- chalcopyrite-type LiPN₂, +2% uniaxial strain along [100]: DFT-PBEsol calculated smallest direct gap 4.583 eV
- ZrVC2 in R3m: DFT-PBEsol (remark: without LO-TO splitting) top optical phonon 718 cm⁻¹